DFT results

HSE predicts that O on C's site next to interstitial H in 4H-SiC (P63mc) (in its lowest form at each charge) (remark: its two charges lie on unlike sites or axes; it may have changed its form; not checked against measurements) has a CTL (+1/-1) referenced to the valence band edge, +2% in-plane biaxial strain on (001) of 2.963 eV. HSE06 ΔSCF on r2SCAN+rVV10 geometries gives a C atom (in C8H19HfN2; bonded to 2 H, N and C; one of 3 alike) of the adsorbed product of the step O-Hf(NEt2)3* → O-Hf(NEt2)(NEtCHMe)* + HNEt2 (earlier: Hf(NEt2)4 binds at O-H and loses NEt2 as HNEt2) on α-cristobalite SiO2(101) with 4.9 single silanols per nm² (coverage 0.61 per nm²) (remark: not checked against measurements; the product may have lower forms) a core-level C 1s binding-energy shift (relative to C bonded to 2 H, N and C in gaseous Hf(NEt2)4) of 0.01 eV. r²SCAN predicts that an H atom (neighbours Ga at 1.57 Å (which has 3 O), In at 2.38 Å (5 O); nearest O at 2.50 and 2.77 Å) at an O vacancy holding two H (charge +2; as one H on metal and a hydroxyl; the missing O was bonded to 3 In and 1 Ga; nearest metals Ga at 1.8 Å, In at 2.3 Å, In at 2.5 Å, In at 2.5 Å and Ga at 3.6 Å) in amorphous In-Ga-Zn-O (In:Ga:Zn = 2:1:2) (remark: such values missed their lab check, which had only other elements; a learned potential made the glass) has a C_Q(²H) of 0.073 MHz and a η_Q of 0.03. transition-state theory on rev-vdW-DF2//r2SCAN+rVV10 predicts that the reaction Mo(CO)6 → Mo(CO)5* + CO at a full inhibitor layer of aniline (bound by aniline + OH* → C6H6N* + H2O; 4.5 per nm²) on amorphous Al2O3 with 7.2 OH/nm² (1.11 nm² cell, gas at 10 Pa) (remark: not checked against measurements; from a constrained structure, not a true saddle; one patch of a glass that a learned potential made; the final products' energy is unknown; the slab has a lower form; with estimated vibrations) has a log10 of the net rate per site in s⁻¹ at 150 °C, ignoring competing reactions of -91.6, a log10 of the net rate per site in s⁻¹ at 250 °C, ignoring competing reactions of -74.2 and a log10 of the net rate per site in s⁻¹ at 350 °C, ignoring competing reactions of -62.3. harmonic transition-state theory on RPBE//rev-vdW-DF2 predicts that the decomposition of surface-bound N2H4 to surface-bound NH2NH and H on Rh(111) with 4.0 coadsorbed Cl atoms per nm² (1.01 nm² cell) (remark: any barrier to entering the layer is left out) has a log₁₀ of the reaction probability per gas-surface collision at 300 °C, without blocking by the layer of -7.8. r²SCAN gives a free-standing 0.42 nm thick (110) film of RhAl (Pm-3m) (2 atomic layers) a relaxed d_1,2 (top layer = 1) of 2.048 Å. B2GP-PLYP-D3(BJ)//ωB97X-D3(BJ) gives the gas-phase ion-pair formation e⁻ + WCl5(SMe2) → WCl5⁻ + Me2S⁺ + e⁻ (remark: not checked against measurements) a thermodynamic energy threshold E_thr at 0 K of 6.38 eV. r2SCAN+rVV10//rev-vdW-DF2 predicts that TiBr2 adsorbed on Si-terminated TiSi(210) (axes b < c < a) (remark: the same calculation in rev-vdW-DF2 missed its lab check) has a formation energy (reference species: Ti(s), HBr(g), H2(g)) of -4.30 eV.